We ran r²SCAN on TlInPBi (space group Cc, no. 9) and found that its average distance from In to its 4 nearest neighbors is 2.745 Å and its average distance from Tl to its 4 nearest neighbors is 2.806 Å.
We ran HSE on In3GaP2Sb2 (space group C2) and found that its average distance from In to its 4 nearest neighbors is 2.691 Å and its average distance from Ga to its 4 nearest neighbors is 2.531 Å.
We ran r2SCAN+D3(BJ) on InGa3Te10 (space group Cm) and found that its average distance from In to its 4 nearest neighbors is 2.807 Å and its average distance from Ga to its 4 nearest neighbors is 2.663 Å.
When ordered Al1.5In0.5SSe2 (space group P1, no. 1) is calculated with r²SCAN, the average distance from In to its 4 nearest neighbors is 2.571 Å.
We ran HSE on AlIn3Ga2As2P4 (space group C2, no. 5) and found that its average distance from In to its 4 nearest neighbors is 2.571 Å and its average distance from Al to its 4 nearest neighbors is 2.418 Å.
We ran r²SCAN on BaAlInSe2Te2 (space group Ama2) and found that its average distance from In to its 4 nearest neighbors is 2.706 Å.
When CsTlInNbTe4 (space group I222) is calculated with r²SCAN, the average distance from In to its 4 nearest neighbors is 3.234 Å.
When InSe (space group C2/m, no. 12) is calculated with r2SCAN+D3(BJ), the average distance from In to its 4 nearest neighbors is 2.686 Å.
When ordered In0.75Ga0.25Te0.5Se0.25S0.25 (space group Cm, no. 8) is calculated with r2SCAN+D3(BJ), the average distance from In to its 4 nearest neighbors is 2.708 Å.
We ran HSE on ordered In0.5Ga0.25Al0.25P0.75Sb0.25 (space group Cm, no. 8) and found that its average distance from In to its 4 nearest neighbors is 2.606 Å and its average distance from Ga to its 4 nearest neighbors is 2.470 Å.
When In4GaAs4P (space group Imm2) is calculated with r²SCAN, the average distance from In to its 4 nearest neighbors is 2.623 Å.
We ran r²SCAN on Al3InSnO8 (space group Cm) and found that its average distance from In to its 4 nearest neighbors is 2.109 Å and its average distance from Al to its 4 nearest neighbors is 1.833 Å.
When ordered In1.5Ga0.5S2Te (space group P1, no. 1) is calculated with r²SCAN, the average distance from In to its 4 nearest neighbors is 2.620 Å.
We ran HSE on ordered AgInSe0.5Te1.5 (space group C2, no. 5) and found that its average distance from In to its 4 nearest neighbors is 2.761 Å.
When CdIn2GeSbAs3 (space group Cm, no. 8) is calculated with r²SCAN, the average distance from In to its 4 nearest neighbors is 2.688 Å.
We ran r²SCAN on In2S2Te (space group Cc, no. 9) and found that its average distance from In to its 4 nearest neighbors is 2.609 Å.
When ordered Al0.5In1.5S3 (space group Cm, no. 8) is calculated with HSE, the average distance from In to its 4 nearest neighbors is 2.487 Å and the average distance from Al to its 4 nearest neighbors is 2.272 Å.
When ordered In0.5Ga1.5SSe2 (space group Cm, no. 8) is calculated with r²SCAN, the average distance from In to its 4 nearest neighbors is 2.580 Å and the average distance from Ga to its 4 nearest neighbors is 2.400 Å.